* AlAs0.875P0.125/In0.875Ga0.125P on AlAs(001): HSE06 + spin-orbit coupling electron barrier from the first layer into the second -0.225 eV, hole barrier from the first layer into the second -0.237 eV, theoretical first layer's gap 1.95 eV, theoretical second layer's gap 1.49 eV
* film of Nd2O2Se (01-11) on CuGaS2 (101): r2SCAN+rVV10 work of separation 0.597 J/m², shortest distance across 1.95 Å, interface dipole -0.520 eV
* film of Zr (0001) on AgLaOS (001): r2SCAN+rVV10 shortest distance across 2.64 Å, interface dipole 0.560 eV
* Sr3GeO (010) on SrO (100): r2SCAN+rVV10 with HSE06 band edges valence offset (film less substrate) 3.47 eV, conduction offset (film less substrate) -0.644 eV